DFT (r2SCAN) predicts that monoclinic Ag₂Ca₃Zn₄ in C2/m has a CIELAB lightness of 87, an a* value of -2, a CIELAB yellow-blue coordinate b* of 6 and a colour coordinate C* (CIELAB) of 6. hybrid DFT (HSE06) gives monoclinic Ag₃Cl₈Ni in C2/m a calculated smallest direct gap of 1.11 eV. r²SCAN+rVV10 gives NdDy2In3Se6 in C2/m an effective electron mass in the a direction of 0.45 m_0, a m_e*[010] of 0.50 m_0 and an out-of-plane (⊥ ab) electron effective mass m* of 5.5 m_0. r²SCAN shifted to the HSE06 gap gives monoclinic Ag₃F₈Zn₂ in C2/m a calculated optical absorption onset relative to E_g of 0.05 eV, a direct absorption edge (α = 10 μm⁻¹) of 0.79 eV, a coefficient of direct absorption for 589 nm light of 1.7 per μm and a maximum theoretical PV efficiency for a 0.5-micrometer-thick absorber (direct absorption only) of 15.1 %. hybrid DFT (HSE06) predicts that chalcopyrite BeN₂Si in I-42d has a calculated smallest direct gap of 4.87 eV and a calculated electronic band gap E_g with SOC included of 4.87 eV. DFT (r2SCAN) predicts that Ti4TaNb in P-1 has a Fermi-level density of states of 1.29 per eV per atom. hybrid DFT (HSE06) gives cubic CdLi₂Pb in Fm-3m a calculated band gap of 0.00 eV. r²SCAN+rVV10 predicts that monoclinic Pd(NO₃)₂·2H₂O in P2₁/c has a Pd 4d electron count per atom (filled states) of 8.6, a VBM-referenced center of mass of the occupied Pd 4d partial DOS of -1.45 eV, a N 2p electron count per atom (filled states) of 1.8, a VBM-referenced center of mass of the occupied N 2p partial DOS of -8.66 eV, a H 1s electron count per atom (filled states) of 0.4 and a VBM-referenced center of mass of the occupied H 1s partial DOS of -8.27 eV.